Simulation summary

[TASK] a-Al2O3 film on a-InGaZn4O7, interface (1) (remark: one small model of the interface; the same calculation in HSE06 missed its lab check): valence band offset (VBM of amorphous InGaZn4O7 less that of amorphous Al2O3) = -0.02 eV, conduction band offset (CBM of amorphous Al2O3 less that of amorphous InGaZn4O7) = 3.89 eV
[r2SCAN meta-GGA] Al2Cu [I4/mcm, tetragonal], O_i diffusion (remark: not checked against measurements): migration barrier for diffusion in three dimensions (without zero-point energy) = 2.08 eV, migration barrier for diffusion in three dimensions (with zero-point energy) = 2.06 eV
[G0W0@r2SCAN + r2SCAN relaxation energies] 4H-SiC [P6_3mc, hexagonal], Ru substituting for C, at the 2a Wyckoff position with 4 Si nearest neighbours, average distance 1.89 Å (remark: less sure for a partly filled d or f shell; the host's gap may be too narrow; not converged with the cell's size; not checked against measurements): transition level above valence band (+1/0) = 1.03 eV
[r2SCAN meta-GGA] β-Si3N4, Se substituting for N, at the N site with 3 Si neighbors (average distance 1.73 Å), spin moment 1 μB in the 0 charge state and 0 μB in the -1 charge state (remark: one charge is never the lowest (negative U); such energies were too low in their lab check): vertical emission energy if radiative (electron capture at charge 0) = 0.66 eV, vertical photoionization energy (electron release from charge -1) = 3.19 eV, vertical emission energy if radiative (hole capture at charge -1) = 1.80 eV, vertical photoionization energy (hole release from charge 0) = 4.33 eV
[r2SCAN meta-GGA] ZnSe [F-43m], 30° Shockley partial, Burgers vector 1/6⟨112⟩, line along ⟨110⟩, glide plane (111), core structure: glide set, unreconstructed, dipole array with cores 19 Å apart (remark: not checked against measurements): core energy (core radius b, mean of the Se and Zn cores) = 0.149 eV/Å, line energy (core, elastic and stacking fault parts, mean of the Se and Zn cores) = 0.312 eV/Å, prelogarithmic elastic factor = 0.084 eV/Å, excess volume per unit length (mean of the Se and Zn cores) = 1.6 Å³/Å
[harmonic transition-state theory on r2SCAN+rVV10//rev-vdW-DF2] splitting of CH2NH* into co-products CH2* and NH* on the (0001) face of cobalt (remark: the same calculation in rev-vdW-DF2 missed its lab check on barriers): log10 of the forward rate constant in s⁻¹ (200 °C) = 4.6, log10 of the forward rate constant in s⁻¹ (300 °C) = 6.1, log10 of the forward rate constant in s⁻¹ (400 °C) = 7.2, log10 of the backward rate constant in s⁻¹ (300 °C, per site at unit coverages) = 4.0, log10 of the reaction probability per collision from the gas (300 °C) = 0.0
[r2SCAN+rVV10] Si(111) with one H on each top Si atom, etch step I(g) → I (on the site's own Ge), with the surface's Ge-I parted (the first reaction of I• near the Ge-Si back bond of (*Si)GeI3), surface area of 1.15 nm² per cell (remark: without the halogen atom's spin-orbit coupling): zero-point correction to the transition-state energy (relative to the separated reactants) = -0.01 eV, zero-point correction to the adsorption energy before reaction = 0.01 eV, zero-point correction to the reaction energy (from the separated reactants to the product) = 0.01 eV
[HSE06 on r2SCAN geometries] amorphous In-Ga-Zn oxide (In:Ga:Zn = 3:2:1), In atom (neighbours O at 2.11, 2.16, 2.17, 2.18 and 2.21 Å; H at 2.00 Å; nearest metal Ga at 3.06 Å; 1.97 Å from the defect) at an O vacancy holding one H (charge 0; as H on metal; the missing O was bonded to 2 In and 1 Ga; nearest metals Ga at 1.9 Å, In at 2.0 Å, In at 2.3 Å, Ga at 3.3 Å and Zn at 3.4 Å) (remark: not checked against measurements; a learned potential made the glass; it may ionize in a larger cell; this method's Ga and In couplings were 30 to 70% too small in two measured radicals; the isotropic part lacks core polarization; this form is never the stable one in HSE06): isotropic ¹¹⁵In hyperfine coupling = 229 MHz, principal ¹¹⁵In hyperfine value (smallest in size) = 214 MHz, principal ¹¹⁵In hyperfine value (middle in size) = 215 MHz, principal ¹¹⁵In hyperfine value (largest in size) = 259 MHz
[ωB97M-V//ωB97X-D3(BJ)] gas-phase dissociation IrMe(CO) → IrMe + CO (remark: not checked against measurements; unsure, as CCSD(T) disagrees; includes a large, rough spin-orbit shift): bond dissociation energy at 0 K = 1.88 eV
[RPBE//r2SCAN+rVV10] H-covered AlN(000-1) surface, reaction Mg(C5H5)2(g) + H* → MgC5H5* + C5H6(g) (exchange with a surface group; the molecule's C atom bonds to the surface group's H atom, and the rest of the molecule stays on the surface) at a surface N atom, θ(H) = 3/4, in-plane cell area 1.00 nm² (remark: not checked against measurements; crowded by its periodic images; includes a rearrangement after desorption): overall barrier (largest rise from any state to a later one, desorption included) = 1.85 eV
[rev-vdW-DF2 on r2SCAN+rVV10 geometries] amorphous SiO2, reaction Si-O + HCl → Si-Cl + H-O of one molecule with one Si-O bond, mean over 3 typical bonds (remark: the same calculation in r2SCAN+rVV10 missed its lab check on reaction energies; a learned potential made the glass; at some sites the attacked bond doesn't fully break): reaction energy (from the free gas and the empty glass, negative if favourable) = 1.07 eV
[ωB97M-V//ωB97X-D3(BJ)] gas-phase dissociative electron attachment e⁻ + ZrEt → Zr⁻ + C2H5 (remark: not checked against measurements; a ground state's spin is unsure; an atom's spin-orbit lowering may be too small): thermochemical threshold energy at 0 K = 2.04 eV
[LAK on r2SCAN geometries] amorphous InGaZnO4, Ga atom (bonded to 4 O; 2.51 Å from the defect) at interstitial H (charge +1; as a hydroxyl; nearest metals Zn at 2.4 Å, Ga at 2.5 Å, In at 2.8 Å, In at 2.9 Å and Zn at 2.9 Å) (remark: such values missed their lab check; a learned potential made the glass; includes a lasting rearrangement of the glass; the sign means little, as η is near 1): quadrupole coupling C_Q of ⁷¹Ga = -5.8 MHz
[PBE0-D3(BJ)] gas-phase reaction (CH3)2NNH2 → N(CH3)2 + NH2 (remark: not checked against measurements): reaction enthalpy at 298 K = 248.9 kJ/mol, reaction entropy at 298 K and 1 bar = 174 J/(mol K)
[PBE0-D3(BJ)//ωB97X-D3(BJ)] gas-phase ion-pair formation e⁻ + SiF(OMe) → Si(OMe)⁺ + F⁻ + e⁻ (remark: not checked against measurements): thermochemical threshold energy at 0 K = 9.43 eV
[optB88-vdW//rev-vdW-DF2] the reaction NH3* → NH2* + H* on Al-terminated Al3Ti(110) (remark: not checked against measurements): reaction energy (each species adsorbed separately) = -0.43 eV